Computed values

monoclinic gallium sesquiselenide, +1.5% biaxial strain in the (010) plane by PBEsol (remark: without LO-TO splitting) -> highest phonon wavenumber at q = 0 (without LO–TO splitting) 275 cm⁻¹
NiSn [P6_3/mmc], on the lattice of PtSn by PBEsol (remark: without LO-TO splitting) -> highest phonon wavenumber at q = 0 (without LO–TO splitting) 148 cm⁻¹
TaTi5C3 [R3] by PBEsol (remark: without LO-TO splitting) -> highest phonon wavenumber at q = 0 (without LO–TO splitting) 680 cm⁻¹
LaYCu2Ga6 [Amm2] by MACE-MPA-0 (machine-learned potential) (remark: without LO-TO splitting) -> highest phonon wavenumber at q = 0 (without LO–TO splitting) 246 cm⁻¹
CaRhAs [P-6m2] by SevenNet-l3i5 (machine-learned potential) (remark: without LO-TO splitting) -> highest phonon wavenumber at q = 0 (without LO–TO splitting) 237 cm⁻¹
KAgPCl6 [C2] by r2SCAN (remark: without LO-TO splitting) -> highest phonon wavenumber at q = 0 (without LO–TO splitting) 388 cm⁻¹
YGaAl3N5 [Imm2] by PBEsol (remark: without LO-TO splitting) -> highest phonon wavenumber at q = 0 (without LO–TO splitting) 770 cm⁻¹
L10 PdCu by N12 (remark: without LO-TO splitting) -> highest phonon wavenumber at q = 0 (without LO–TO splitting) 215 cm⁻¹
Nb2V3Al [R-3m], +2.4% biaxial strain in the (11-20) plane by PET-OMAD-S (machine-learned potential) (remark: without LO-TO splitting) -> highest phonon wavenumber at q = 0 (without LO–TO splitting) 410 cm⁻¹
Cu2ZnGeSe3Te [Cm] by PBEsol (remark: without LO-TO splitting) -> highest phonon wavenumber at q = 0 (without LO–TO splitting) 250 cm⁻¹
Hf2CrN3 [Immm], +0.75% biaxial strain in the (001) plane by r2SCAN (remark: without LO-TO splitting) -> highest phonon wavenumber at q = 0 (without LO–TO splitting) 638 cm⁻¹
BaYF5 [P4/mmm], -2.25% biaxial strain in the (001) plane, other dimensions held by PBEsol (remark: without LO-TO splitting) -> highest phonon wavenumber at q = 0 (without LO–TO splitting) 443 cm⁻¹